Calculated properties

DFT-r2SCAN predicts that Na<sub>3</sub>Ti<sub>2</sub>O<sub>10</sub>P<sub>2</sub>F (Fmm2) has a mean Bader charge on sodium atoms of 0.90 e, a mean Bader charge on titanium atoms of 2.35 e, a mean Bader charge on phosphorus atoms of 3.89 e, a mean Bader charge on oxygen atoms of -1.44 e and a mean Bader charge on fluorine atoms of -0.81 e.
DFT-r2SCAN gives CuBaSi<sub>4</sub>O<sub>10</sub> (P4/ncc) a single-crystal elastic constant C11 of 168 GPa, a single-crystal elastic constant C12 of 104 GPa, a single-crystal elastic constant C13 of 63.0 GPa, a single-crystal elastic constant C33 of 99.4 GPa, a single-crystal elastic constant C44 of 20.5 GPa and a single-crystal elastic constant C66 of 51.6 GPa.
DFT-r2SCAN gives Ta6Mo5Fe (Immm) an avg. Bader vol. (Ta) of 15.4 Å^3, an avg. Bader vol. (Mo) of 17.7 Å^3 and an avg. Bader vol. (Fe) of 14.9 Å^3.
DFT-r2SCAN predicts that HgBaO<sub>2</sub> (P6<sub>3</sub>22) has a formation enthalpy of -1.73 eV/atom.
DFT-r2SCAN gives Sn<sub>3</sub>Mo<sub>4</sub>Ti<sub>2</sub>C<sub>3</sub> (C2/c) a mean Bader charge on titanium atoms of 1.50 e, a mean Bader charge on molybdenum atoms of 0.84 e, a mean Bader charge on tin atoms of -0.47 e and a mean Bader charge on carbon atoms of -1.66 e.
DFT-r2SCAN predicts that InIrLa (C2/m) has a n(La 5d) per atom summed over filled states of 2.1, a lanthanum 5d band centre (filled states only, Fermi level at zero) of -2.62 eV, a n(La 4f) per atom summed over filled states of 0.2, a lanthanum 4f band centre (filled states only, Fermi level at zero) of -1.80 eV, a n(Ir 5d) per atom summed over filled states of 8.0 and an iridium 5d band centre (filled states only, Fermi level at zero) of -2.53 eV.
r²SCAN+rVV10 gives MgLi<sub>4</sub>Br<sub>6</sub> (Cc) an electric field gradient V<sub>zz</sub> at Mg of 0.69 ×10²¹ V/m², an EFG asymmetry parameter η at the Mg site of 0.19, a Mg quadrupolar coupling constant C<sub>Q</sub> (absolute value) of 3.30 MHz and a highest NQR transition frequency for Mg of 0.982 MHz.
DFT-r2SCAN gives Pt<sub>2</sub>IrCr (P4mm) an electric field gradient V<sub>zz</sub> at Cr of -1.40 ×10²¹ V/m², an EFG asymmetry parameter η at the Cr site of 0.00, a Cr quadrupolar coupling constant C<sub>Q</sub> (absolute value) of 5.08 MHz and a highest NQR transition frequency for Cr of 2.54 MHz.
DFT-r2SCAN gives Ga<sub>8</sub>Pd<sub>2</sub>Ir (C2/m) a worst-axis resistivity scaling figure of merit ρ<sub>0</sub> × λ of 20.9 ×10⁻¹⁶ Ω m².
DFT-r2SCAN gives Ir<sub>3</sub>MoHf<sub>4</sub> (I4/mmm) a formation enthalpy of -0.87 eV/atom.
r²SCAN+rVV10 predicts that C<sub>8</sub>H<sub>10</sub>Cl<sub>2</sub>MnN<sub>4</sub>O<sub>2</sub> (C2/c) has a n(Mn 3d) per atom summed over filled states of 5.2, a VBM-referenced center of mass of the occupied Mn 3d partial DOS of -1.88 eV, a n(C 2p) per atom summed over filled states of 2.3, a VBM-referenced center of mass of the occupied C 2p partial DOS of -6.29 eV, a n(O 2p) per atom summed over filled states of 5.0 and a VBM-referenced center of mass of the occupied O 2p partial DOS of -4.55 eV.
DFT-r2SCAN predicts that CuPd<sub>4</sub>Sb (C2/m) has a density of states at the Fermi level of 0.38 per eV per atom.